DFT results

[r2SCAN meta-GGA] triclinic Co7RhZn4B4 (P1, no. 1): density of states within about 0.4 eV of the Fermi energy = 0.665 states/eV per atom, ΔH_mix relative to Rh2ZnB (Cmcm) and Co2ZnB (Cmcm) = 14.93 meV per atom
[TASK] monoclinic MgCdTe2 (Cm, no. 8), Sb substituting for Cd (SbCd) (site 1 of 2), 1 out of 12: net spin magnetization integrated over the cell = 0.995 μ_B, largest local spin magnetic moment μ_spin = 0.336 μ_B
[HSE06 hybrid DFT] orthorhombic Pt2GeSn (Pmmn, no. 59), (001) surface, 13.7 Å thick layer (remark: doubtful: it includes the strain energy of another functional's geometry): surface energy γ = 0.9 J/m^2
[HSE06 hybrid DFT] rhombohedral CsK2Au3Sb2 (R-3m, no. 166), Rb substituting for Cs (RbCs), 1 out of 4 (remark: doubtful: it includes the strain energy of another functional's geometry): energy of substitution = 0.1 eV
[r2SCAN+D4+SOC] orthorhombic rubidium triiodide (Pnma, no. 62), (001) surface, 14.7 Å thick layer (remark: doubtful: it includes the strain energy of another functional's geometry): surface energy γ = 0.1 J/m^2
[r2SCAN meta-GGA] monoclinic Sr2CoReO6 (P2_1/c, no. 14), neutral O vacancy (VO) (site 2 of 3), 40 atoms per supercell (remark: not the ground state; doubtful): average outward displacement of the defect's nearest neighbors = -0.040 Å, largest atomic shift in the host crystal = 0.471 Å
[DFT (PBEsol)] RhGe (Pnma), (001) surface, 6.5 Å film: surface energy γ = 1.8 J/m^2
[r2SCAN+rVV10] rhombohedral Pb7S6Se (R-3, no. 148), neutral Pb vacancy (VPb) (next to 6 S), 28-atom cell, μi = μi(pure element) (remark: doubtful): formation enthalpy = 2.3 eV
[HSE06 hybrid DFT] fergusonite lanthanum niobate (C2/c, no. 15), Pb substituting for Nb (PbNb), 1 out of 4 (remark: doubtful: it includes the strain energy of another functional's geometry): energy of substitution = 10.2 eV
[r2SCAN+rVV10] trigonal RuIr (P-3m1, no. 164) (remark: doubtful: it includes the strain energy of another functional's geometry): heat of formation = 0.0 eV atom⁻¹
[BEEF-vdW] Ti2TaAl9 (C2/m), (100) surface, 20.5 Å film: density of states within about 0.2 eV of the Fermi energy = 0.482 states/eV per atom
[DFT (PBEsol)] monoclinic Si2CGe (C2, no. 5): V/N = 15 Å3/atom
[r2SCAN+rVV10] monoclinic Sr2CoZnO2Se2 (Cm, no. 8), S substituting for O (SO) (next to 1 Zn), 1 out of 8: net spin magnetization integrated over the cell = 0.000 μ_B, largest local spin magnetic moment μ_spin = 2.280 μ_B
[DFT (PBEsol)] hexagonal Nb2NiAl3 (P6_3/mmc, no. 194), (10-10) surface, 4.4 Å thick layer: surface energy γ = 2.3 J/m^2
[r2SCAN meta-GGA] rhombohedral Ta5Mo2 (R-3m, no. 166): V/N = 17 Å3/atom
[r2SCAN+SOC] tetragonal BaLaAu4 (I-4m2, no. 119), (100) surface, 6.3 Å thick layer (remark: doubtful: it includes the strain energy of another functional's geometry): surface energy γ = 0.9 J/m^2
[OFR2] CaY2Ag6 (P6/mmm), neutral H interstitial, 27-atom cell, from the pure elements (remark: doubtful: it includes the strain energy of another functional's geometry): formation enthalpy = -0.2 eV
[HISS] orthorhombic Cd2HgTe3 (Pmn2_1, no. 31), (100) surface, 4.6 Å thick layer: ionization energy = 5.9 eV
[TM] monoclinic ZrSnS4 (Cm, no. 8) (remark: doubtful: it includes the strain energy of another functional's geometry): heat of formation = -1.0 eV atom⁻¹
[TASK] monoclinic Ni2Ge3O8 (C2/m, no. 12): largest local spin magnetic moment μ_spin = 1.716 μ_B
[r2SCAN meta-GGA] triclinic Pd5Au4Ag2 (P-1, no. 2), (100) surface, 14.3 Å thick layer: work function φ = 5.0 eV
[r2SCAN+D3(BJ)] monoclinic Hf2TaSn2Se10 (C2/m, no. 12), two-dimensional structure, 1L: work function φ = 5.5 eV
[BEEF-vdW] monoclinic HfZrTiSnS8 (P2/m, no. 10): ΔH_mix relative to HfZrSn2S8 (P2/m) and HfZrTi2S8 (P2/m) = 6.048 meV per atom
[r2SCAN meta-GGA] rhombohedral Zr2PS2 (R-3m, no. 166): calculated energy band gap = 0.0 eV
[r2SCAN+D3(BJ)] monoclinic NbMoS3Se (Pm, no. 6), two-dimensional structure, number of layers: 4: density of states within about 0.2 eV of the Fermi energy = 0.522 states/eV per atom
[vdW-DF-cx] monoclinic La3Pt2Si4 (C2/m, no. 12), (110) surface, 7.8 Å thick layer (remark: doubtful: it includes the strain energy of another functional's geometry): surface energy γ = 1.6 J/m^2
[SevenNet-l3i5 (machine-learned potential)] monoclinic In3N2P (Cc, no. 9), Se substituting for P (SeP), 1 out of 6: energy of substitution = -0.7 eV
[HSE06 hybrid DFT] cubic HfPdAgAl (F-43m, no. 216) (remark: doubtful: it includes the strain energy of another functional's geometry): heat of formation = -0.5 eV atom⁻¹
[PBEsol+DMFT] D03 Fe3Ge, Bi substituting for Ge (BiGe), 1 out of 8: long-time d-shell moment in the paramagnet (maximum over sites) = 2.371 μ_B, highest instantaneous on-site magnetic moment of the d electrons = 2.618 μ_B
[TM] orthorhombic YNi3Tl2 (Cmmm, no. 65): density of states within about 0.4 eV of the Fermi energy = 0.920 states/eV per atom
[rev-vdW-DF2] PdNb2Te6, Ir substituting for Nb (IrNb) in a sheet, 1 out of 6 (remark: doubtful): work function φ = 4.7 eV
[r2SCAN meta-GGA] Fe3Co4Pt (I4/mmm), neutral Co-on-Pt antisite, 32-atom cell: density of states within about 0.4 eV of the Fermi energy = 0.556 states/eV per atom, spin polarization P close to the Fermi level = -54.16 %, net spin magnetization integrated over the cell = 67.34 μ_B, largest local spin magnetic moment μ_spin = 3.152 μ_B